* Ti₄CN₃ in No. 47, neutral antisite N on the C sublattice (N_C), 32-atom cell, from the pure elements: DFT-LDA formation energy -2.40 eV
* GaIn₅N₆ in No. 156, neutral interstitial H (Hᵢ), 36-atom cell, from the pure elements: r2SCAN meta-GGA (remark: doubtful: it includes the strain energy of another functional's geometry) formation energy 0.28 eV